{"formula": "the gas-phase reaction Fe(CO)4(PMe3) → Fe(CO)4 + PMe3", "xc": "PBE0-D3(BJ)", "Fe-P distance to the leaving ligand in the reactant [Å]": 2.209, "total Wiberg-Mayer bond order to the leaving ligand": 0.49, "relaxed force constant of the bond that breaks [N/m]": 184, "Bader charge on the leaving ligand in the reactant [e]": 0.36, "electronic dissociation energy to unrelaxed fragments [kJ/mol]": 303}
{"formula": "gas-phase reaction Fe(CO)4(PEt3) → Fe(CO)4 + PEt3", "xc": "PBE0-D3(BJ)", "Fe-P distance to the leaving ligand in the reactant [Å]": 2.224, "total Wiberg-Mayer bond order to the leaving ligand": 0.49, "relaxed force constant of the bond that breaks [N/m]": 175, "Bader charge on the leaving ligand in the reactant [e]": 0.36, "electronic dissociation energy to unrelaxed fragments [kJ/mol]": 311}